Simulation summary

When the (1 1 0) surface plane of HfCu4Zn4 [I4/mmm] (t_film = 11.9 Å) is calculated with DFT-r2SCAN, the D(E) averaged from about 0.2 eV below to about 0.2 eV above EF is 0.430 states/eV per atom.